crystal, symmetry, system, functional, remark, result
4H-SiC, P63mc, "Ti_{Si}–F_{C}, 4H polytype, charge -1, on the C site with 4 Si at 1.89 Å and the Si site with 4 C at 1.89 to 1.90 Å, atom: Ti with 3 C at 2.00 to 2.13 Å and 1 F at 2.04 Å, part of the defect", HSE06 ΔSCF on r2SCAN geometries, "such values missed their lab check, which had only other elements; less sure, as charge may have moved towards the hole", Ti 2p BE shift referenced to the titanium-on-silicon defect with charge 0 -1.39 eV
monoclinic ZrO2, P21/c, "Ti_{Zr}–F_{O}, charge +1, on the O site with 3 Zr at 2.05 to 2.16 Å, atom: Ti with 6 O at 1.88 to 2.29 Å and 1 F at 2.14 Å, part of the defect", HSE06 ΔSCF on r2SCAN geometries, "such values missed their lab check, which had only other elements", Ti 2p BE shift referenced to the titanium-on-zirconium defect with charge 0 0.35 eV
hafnon (HfSiO4), -, "Ti_{Hf}–La_{Hf}, charge -1, atom: Ti with 8 O at 1.96 to 2.69 Å, part of the defect", r2SCAN ΔSCF, "such values missed their lab check, which had only other elements", Ti 2p BE shift referenced to the titanium-on-hafnium defect with charge 0 -0.28 eV; initial-state contribution to the Ti 2p core-level shift relative to substitutional Ti on the Hf site in charge state 0 -0.35 eV; final-state contribution to the Ti 2p core-level shift relative to Ti on the Hf site in charge state 0 0.07 eV
O-enriched TiN(001)/monoclinic HfO2(010)/TiN(001) heterostructure (O excess of 7.5 nm⁻²), -, Ti atom (bonded to 4 N at 1.93 to 2.19 Å and 1 C at 2.08 Å; bonded to the added C; 0.3 Å into the electrode from the electrode's outer plane) at C on O's site (1.0 Å outside the electrode's outer plane) in a stack, PBEsol ΔSCF on r2SCAN geometries, atoms' shifts narrowly missed their lab check; one small model of the interface; includes a wider rearrangement of the stack; atoms move off their sites, "Ti 2p binding energy shift with respect to the same atom without the defect -0.41 eV; Ti 2p chemical shift due to initial-state effects, relative to the same atom in the defect-free system -0.17 eV; screening part of the defect-induced Ti 2p core-level shift (same atom, with vs. without the defect) -0.24 eV"